Calculated properties

According to TASK, a two-dimensional crystal of HfTiTe$_{4}$ in No. 10 (2 layers) has a density of states N(E) averaged over approximately E$_{F}$ ± 0.2 eV of 0.230 states/eV per atom.
According to GGA-PBEsol, a (100) slab of BaLaFeO$_{4}$ in No. 107 (7.5 Å film) has a density of states N(E) averaged over approximately E$_{F}$ ± 0.2 eV of 0.312 states/eV per atom, a spin polarization near the Fermi level of -53.87 % and a highest spin moment of any atom of 3.475 μB.
At the r²SCAN level, InGa$_{3}$AsSb$_{3}$ in No. 8 shows a density of states N(E) averaged over approximately E$_{F}$ ± 0.2 eV of 0.375 states/eV per atom.
According to GGA-PBEsol, a (110) slab of Rh$_{4}$Co in No. 87 (4.2 Å film) has a density of states N(E) averaged over approximately E$_{F}$ ± 0.2 eV of 2.054 states/eV per atom, a spin polarization near the Fermi level of -6.14 % and a highest spin moment of any atom of 1.939 μB.
According to HSEsol+SOC, a film with its surfaces parallel to the (010) planes of Hf$_{2}$ZrIn$_{3}$ (about 13 Å thick ({110} on the underlying tetragonal axes), with Sn for the outermost In) (remark: doubtful) has a density of states N(E) averaged over approximately E$_{F}$ ± 0.2 eV of 0.500 states/eV per atom.
At the r2SCAN-L level, Sr2Au3Ag in Cm shows a density of states N(E) averaged over approximately E$_{F}$ ± 0.2 eV of 0.302 states/eV per atom.
At the MS-PBEl level, DyNiIn$_{2}$ in No. 63 shows a density of states N(E) averaged over approximately E$_{F}$ ± 0.2 eV of 1.343 states/eV per atom, a spin polarization near the Fermi level of -62.25 % and a highest spin moment of any atom of 4.485 μB.
At the HSE level, a (001) slab of Mn$_{5}$Ga$_{6}$ in No. 71 (17.7 Å film) shows a density of states N(E) averaged over approximately E$_{F}$ ± 0.2 eV of 0.315 states/eV per atom, a spin polarization near the Fermi level of -31.12 % and a highest spin moment of any atom of 4.244 μB.
At the BEEF-vdW level, a (100) slab of LaCoNiP$_{2}$ in No. 119 (7.6 Å film) shows a density of states N(E) averaged over approximately E$_{F}$ ± 0.2 eV of 0.750 states/eV per atom and a highest spin moment of any atom of 0.003 μB.
At the HISS level, a (100) slab of TaMoO$_{4}$ in No. 65 (6.9 Å film) (remark: doubtful: the k-mesh, or the interpolation on it, may be too coarse) shows a density of states N(E) averaged over approximately E$_{F}$ ± 0.2 eV of 0.156 states/eV per atom.
According to r²SCAN, a (10$\bar{1}$0) slab of BaNi$_{2}$Ge in No. 194 (7.1 Å film) (remark: doubtful) has a density of states N(E) averaged over approximately E$_{F}$ ± 0.2 eV of 0.690 states/eV per atom.
At the r²SCAN level, Mn$_{3}$Ga$_{2}$Al in No. 65 shows a density of states N(E) averaged over approximately E$_{F}$ ± 0.2 eV of 0.458 states/eV per atom, a spin polarization near the Fermi level of -32.69 % and a highest spin moment of any atom of 3.016 μB.